According to DFT-HSE06, AuPd4Ba2Sb3 in P-4m2, #115 has a density of electronic states g(E) within roughly 0.2 eV on either side of the Fermi level of 0.406 states/eV per atom.
According to AM05, BiTiSr2Se6 in R-3, #148 has a density of electronic states g(E) within roughly 0.2 eV on either side of the Fermi level of 0.652 states/eV per atom.
According to DFT-PBEsol, CoMn2Ge in F-43m, #216 (at 16 GPa) has a density of electronic states g(E) within roughly 0.2 eV on either side of the Fermi level of 0.802 states/eV per atom, a mean Fermi speed of 1.300 10⁵ m/s, a DOS spin polarization near EF of 97.23 % and a max. atomic spin moment ms of 2.429 μ_B.
At the rev-vdW-DF2 level, ZnNbI4 in C2/m, #12 (on the lattice of NbCdI4) shows a density of electronic states g(E) within roughly 0.2 eV on either side of the Fermi level of 0.711 states/eV per atom.
At the optB88-vdW level, Pt5ScSb in P4/mmm, #123 shows a density of electronic states g(E) within roughly 0.2 eV on either side of the Fermi level of 0.179 states/eV per atom.
At the DFT-r2SCAN level, Nb3Mo2Ru5 in P4/mmm shows a density of electronic states g(E) within roughly 0.2 eV on either side of the Fermi level of 1.055 states/eV per atom.
At the DFT-r2SCAN level, Co4Ir3 in Immm, #71 (at 9 GPa) shows a density of electronic states g(E) within roughly 0.2 eV on either side of the Fermi level of 1.237 states/eV per atom, a DOS spin polarization near EF of -23.07 % and a max. atomic spin moment ms of 1.960 μ_B.
According to DFT-PBEsol, AlCu2Rh2Ti3 in Pmm2, #25 (+2.4% biaxial strain in the (001) plane, other dimensions held) has a density of electronic states g(E) within roughly 0.2 eV on either side of the Fermi level of 0.946 states/eV per atom and an average in-plane stress (tensile positive) of 6.074 GPa.